DFT results

Crystal	Space group	Theory	Total magnetic moment per atom [Bohr magnetons per atom]
SrAgGe	Imm2	DFT-r2SCAN	0.00